First-principles data

When the reaction C3H9Si* + H2 → C3H10Si + H* at a full inhibitor layer of (diethylamino)trimethylsilane (bound by SiMe3(NEt2) + H* → SiC3H9* + C4H11N; 0.7 per nm²) on amorphous SiO2 with a methylated surface, used as a model of SiOCH, having 2.8 Si-CH3 and 1.4 OH per square nanometer (supercell area of 1.45 nm²) is calculated with HSE06-D3(BJ)//r2SCAN+rVV10 (remark: r2SCAN+rVV10 missed its lab check on layers' densities and losses; one patch of a glass that a learned potential made; the slab may have a lower form), the ΔE‡ (from the adsorbed state) is 2.64 eV, the TS energy relative to separated reactants is 2.55 eV, the reaction energy with the products still adsorbed, referenced to the separated reactants is 0.80 eV, the overall reaction energy, separated reactants to separated products is 1.36 eV and the energy of desorption of the volatile product is 0.56 eV.
When an O atom (neighbours In at 2.07 Å (which has 4 O), Zn at 2.21 Å (5 O), In at 2.27 Å (5 O), In at 2.30 Å (4 O); 2.76 Å from the defect) at an O vacancy (charge +1; the missing O was bonded to 1 In, 1 Ga and 1 Zn; nearest metals In at 2.3 Å, Zn at 2.3 Å, Ga at 2.6 Å, Zn at 3.2 Å and Zn at 3.4 Å) in low-density a-InGaZnO4 (ρ = 5.53 g/cm³) is calculated with LAK on r2SCAN geometries (remark: a learned potential made the glass; it may ionize in a larger cell), the s-projected atomic spin population (PAW sphere) is 0.011 electrons and the spin-up minus spin-down p occupancy of the atom's PAW sphere is 0.073 electrons.
We ran ωB97X-D3(BJ) on gaseous Ca(OH)2⁻ (doublet, anion of: dihydroxocalcium) and found that its ZPVE is 0.637 eV, its lowest harmonic frequency is 120 1/cm and its max. harmonic vib. freq. is 4006 1/cm.
We ran GGA-PBEsol on Ti at the Σ5 (310)[001] symmetric tilt grain boundary in fcc Rh (one solute atom per 0.91 nm²) (remark: only its sign in r2SCAN was checked against measurements) and found that its solute-induced change in the work of separation per solute atom in the Rice-Wang model, lowest-energy site on either fracture surface (negative = embrittling) is -0.17 eV.
We ran HSE06 on r2SCAN geometries on an In atom (bonded to 6 O; 3.28 Å from the defect) at an O vacancy holding one H (charge -1; as H on metal; the missing O was bonded to 2 In and 1 Ga; nearest metals In at 1.7 Å, In at 1.8 Å, In at 2.1 Å, In at 3.0 Å and In at 3.6 Å) in a-In–Ga–Zn–O with cation ratio In:Ga:Zn = 4:1:1 (remark: such values missed their lab check, which had only other elements; a learned potential made the glass; it may ionize in a larger cell; metals trap two of the electrons, and in HSE06 such forms are almost never as stable as charge +1; the sign means little, as η is near 1) and found that its quadrupole coupling constant C_Q of ¹¹⁵In is 226 MHz.
When a lone Cu adatom on 3% biaxially compressed Ru(0001) is calculated with r2SCAN+rVV10 (remark: this method missed its lab check on metal adatoms), the energy change on adsorbing an isolated atom on the surface (negative if bound) is -3.581 eV.
We ran r2SCAN+rVV10 on the reaction Si-N + HF → Si-F + H-N of one molecule with one Si-N bond in amorphous Si28B24N54C8H10 cell representing SiBCN with 8 at.% H (at one representative 1.74 Å Si–N bond, attacked Si coordinated by 4 N, leaving N by 1 B and 2 Si at 116° and 121° to that bond) (remark: this method missed its lab check on reaction energies; the glass is a bond-switching model; other bonds change too; this glass's gap and easiest reactions may be those of defects; the attacked bond doesn't fully break) and found that its reaction free energy (25 °C, 1 bar of each gas) is 0.45 eV, its reaction free energy (400 °C, 1 bar of each gas) is 1.06 eV and its reaction free energy (900 °C, 1 bar of each gas) is 1.85 eV.
When the reaction AsH3(g) + Cl* → AsH2* + HCl(g) (exchange with a surface group; the two bonds swap partners) at a surface Ge atom on Cl-covered Ge(111) (1.25 nm² cell) is calculated with transition-state theory on HSE06-D3(BJ)//r2SCAN+rVV10 with a CCSD(T) cluster correction (remark: not checked against measurements), the log10 of the reaction rate per free site in s⁻¹ from the gas at 1 Torr and 300 °C is -11.9, the log10 of the reaction rate per free site in s⁻¹ from the gas at 1 Torr and 400 °C is -9.8 and the log10 of the reaction rate per free site in s⁻¹ from the gas at 1 Torr and 500 °C is -8.3.
When surface decomposition of SiHI2* to SiI2* + H* on the Si termination of NiSi2(111) is calculated with harmonic transition-state theory on rev-vdW-DF2 (remark: this method missed its lab check on barriers; a reactant or product has no intact minimum), the log10 k_fwd (s⁻¹) at 200 °C is 7.1, the log10 k_fwd (s⁻¹) at 300 °C is 8.2 and the log10 k_fwd (s⁻¹) at 400 °C is 9.0.
We ran HSE on O vacancy in the vicinity of the a-In3GaZn2O8/a-HfO2 interface (1.4 Å into the amorphous HfO2 from interface 2, total charge +2, reaction: H in the O vacancy + H on a nearby anion → the vacancy + H2) (remark: one path at one site in one model; the H2 is bound to the site; an end point may not be fully relaxed; may include a change elsewhere in the stack; the path dips below its start; not checked against measurements) and found that its forward energy barrier is 1.40 eV and its energy of the final state relative to the initial state is 1.07 eV.
When an O atom (bonded to 3 Zn; 2.98 Å from the defect) at an O vacancy (charge 0; the missing O was bonded to 4 Zn; nearest metals Zn at 1.5 Å, Zn at 1.9 Å, Zn at 2.2 Å, Zn at 2.3 Å and Zn at 3.3 Å) in indium zinc oxide (amorphous, 1 In per 3 Zn) is calculated with r²SCAN (remark: such values missed their lab check; a learned potential made the glass; includes a lasting rearrangement of the glass), the ¹⁷O NMR quadrupolar coupling parameter C_Q is -3.73 MHz and the η (EFG) is 0.62.
When Si-terminated IrSi(011) with one Si atom in the surface plane replaced by Zn (c > a > b cell setting) is calculated with BEEF-vdW on rescaled rev-vdW-DF2 geometries (remark: the same calculation in rev-vdW-DF2 missed its lab check on pure metals), the substitutional energy of Zn at the Si site (μ_Zn and μ_Si from the pure solids) is 0.74 eV and the segregation energy ΔE_seg referenced to a like site 4.5 Å beneath the surface (negative values favour this site) is -0.94 eV.